formula & space group & functional & result \\
\hline
AlFe8Ta3 & P3m1, trigonal & r2SCAN meta-GGA & resistivity–mean free path product along the worst axis 24.6 ×10⁻¹⁶ Ω m²; transport spin polarization -11 % \\
Pt6TiSc & P4/mmm, tetragonal & r2SCAN meta-GGA & resistivity–mean free path product along the worst axis 20.6 ×10⁻¹⁶ Ω m² \\
AgGa2Sn & C2/c & r2SCAN meta-GGA & resistivity–mean free path product along the worst axis 19.8 ×10⁻¹⁶ Ω m² \\
Pd2YB & P6222, hexagonal & r2SCAN meta-GGA & resistivity–mean free path product along the worst axis 78.3 ×10⁻¹⁶ Ω m² \\